Computed values

crystal  symmetry  system  theory  remark  result
magnesium bromide  -  2D slab  PBE+D3(BJ)  -  directionally averaged hole effective mass (harmonic mean) 1.339 m0
zinc-blende aluminum arsenide  -  -0.8% biaxial strain in the (110) plane  RPBE  -  directionally averaged hole effective mass (harmonic mean) 0.226 m0; strain-induced change in total energy 1.415 meV per atom; average of the two in-plane principal stresses (tension taken as positive) -1.156 GPa
monoclinic titanium platinum sulfide (TiPtS4)  P2/m  -  LDA (VWN)  -  directionally averaged hole effective mass (harmonic mean) 0.469 m0
trigonal ordered W0.5Mo0.5S1.5Se0.5  P3m1  +1.2% biaxial strain in the (0001) plane  LDA  -  directionally averaged hole effective mass (harmonic mean) 0.679 m0
InGaAlP3  P3m1  -  PBEsol  -  directionally averaged hole effective mass (harmonic mean) 0.236 m0; isotropic shear modulus μ (Hill approximation) 42.02 GPa; Young's modulus (Voigt–Reuss–Hill average) 106.9 GPa; single-crystal elastic constant C11 139.9 GPa; single-crystal elastic constant C12 48.83 GPa
LaNbN2Br2  Pmm2  -  PBEsol  doubtful  directionally averaged hole effective mass (harmonic mean) 0.862 m0
cubic Mg4PbSiO8  F-43m  +3% biaxial strain in the (111) plane, other dimensions held  PBE  doubtful  directionally averaged hole effective mass (harmonic mean) 3.071 m0
rhombohedral ordered Mg0.5Zn0.5O  R-3m  +2% biaxial strain in the (0001) plane  WC  doubtful  directionally averaged hole effective mass (harmonic mean) 1.573 m0
alpha-quartz SiO2  P3221  -  PBE+D4  doubtful: the differences between the cells may be largely numerical noise or rounding  directionally averaged hole effective mass (harmonic mean) 3.266 m0
rhombohedral TiSiC2  R3m  +1.6% uniaxial strain along [0001], other dimensions held  PBE  -  directionally averaged hole effective mass (harmonic mean) 1.470 m0; strain-induced change in total energy 3.268 meV per atom; axial stress under uniaxial loading (tensile positive) 5.562 GPa
GeSe  -  sheet, +1.5% biaxial strain in its plane  PBEsol  -  directionally averaged hole effective mass (harmonic mean) 0.297 m0
rhombohedral ordered Sc0.2Ga0.4Al0.4N  R3m  at 10 GPa  PBEsol  -  directionally averaged hole effective mass (harmonic mean) 0.661 m0
monoclinic Ge2Sc2STe4  Cm  -  r2SCAN  -  directionally averaged hole effective mass (harmonic mean) 0.261 m0
orthorhombic Li4TiS3O  Cmc2_1  -  PBE  -  directionally averaged hole effective mass (harmonic mean) 1.079 m0
KNaGeAs2  Ima2  -  PBEsol  -  directionally averaged hole effective mass (harmonic mean) 1.364 m0
orthorhombic ordered SrHf0.5Ti0.5O3  Amm2  -2% biaxial strain in the (001) plane  PBE  doubtful  directionally averaged hole effective mass (harmonic mean) 1.465 m0
hexagonal gold bismuth sulfide (AuBiS2)  P-6m2  -  r2SCAN  -  directionally averaged hole effective mass (harmonic mean) 0.464 m0
tetragonal strontium hafnium tin oxide (Sr3HfSn2O9)  P4/mmm  -  PBE  -  directionally averaged hole effective mass (harmonic mean) 1.764 m0
CdSSe4  Pmn21  -1.6% uniaxial strain along [100]  LDA  -  directionally averaged hole effective mass (harmonic mean) 0.416 m0
MgZn2Se3  Imm2  +3% uniaxial strain along [001]  RPBE  -  directionally averaged hole effective mass (harmonic mean) 0.328 m0; strain-induced change in total energy 2.873 meV per atom; axial stress under uniaxial loading (tensile positive) 1.234 GPa
orthorhombic GaSbSe3  Pnma  -  PBEsol+D3(BJ)-ATM  -  directionally averaged hole effective mass (harmonic mean) 0.490 m0
GeSb2STe3  -  2D slab, -1.5% uniaxial strain in its plane, at right angles to a shortest lattice vector  PBE  doubtful: the k-points may have missed a band edge, or a crossing of bands  directionally averaged hole effective mass (harmonic mean) 0.212 m0
monoclinic gallium aluminum oxide (GaAlO3)  P2_1  +1.5% uniaxial strain along [100]  GLLB-SC  doubtful  directionally averaged hole effective mass (harmonic mean) 5.835 m0
hexagonal ordered InGa0.5Al0.5O3  P-6m2  -  rSCAN  -  directionally averaged hole effective mass (harmonic mean) 1.892 m0
orthorhombic yttrium scandium indium nitride (YSc2InN4)  Pmm2  +2% biaxial strain in the (001) plane, other dimensions held  rSCAN  -  directionally averaged hole effective mass (harmonic mean) 0.392 m0; strain-induced change in total energy 13.62 meV per atom; average of the two in-plane principal stresses (tension taken as positive) 8.811 GPa
trigonal Ca2Mg4SbBi3  P3m1  -  r2SCAN  -  directionally averaged hole effective mass (harmonic mean) 0.192 m0
Sc2GeSiO7  Cm  -  PBEsol  doubtful  directionally averaged hole effective mass (harmonic mean) 2.857 m0
orthorhombic barium titanium tin oxide (Ba3Ti2SnO9)  Cmmm  +1.12% shear strain between [010] and [100]  PBE  doubtful  directionally averaged hole effective mass (harmonic mean) 1.251 m0
trigonal Y2NAs  P3m1  -  LDA  -  directionally averaged hole effective mass (harmonic mean) 1.304 m0
HfO2  Pca21  +3% uniaxial strain along [100]  PBE  -  directionally averaged hole effective mass (harmonic mean) 2.362 m0; strain-induced change in total energy 7.587 meV per atom; axial stress under uniaxial loading (tensile positive) 6.757 GPa
MgZn2O3  Cm  +2.4% uniaxial strain along [100]  LDA  -  directionally averaged hole effective mass (harmonic mean) 0.669 m0
tetragonal magnesium thallium indium hydride (Mg2TlInH6)  P4/mmm  -  PBE  doubtful: the gap is so narrow that the bands may be inverted  directionally averaged hole effective mass (harmonic mean) 0.363 m0